| compound | space group | system | method | energy of cleavage [J m⁻²] |
|---|---|---|---|---|
| HfSSe | C2/m | isolated sheet, 2L | r2SCAN+D3(BJ) | 0.34 |
| SnSSe | C2/m | isolated sheet, 2L | PBE+D3(BJ) | 0.35 |